r2SCAN+rVV10 run on Ba₄RhSe [C2/m] finished: layer net moment = 1.7 μB per formula unit, layer thickness between outermost nuclei = 3.32 Å, layer spacing in the crystal = 7.41 Å, shortest contact between layers = 4.76 Å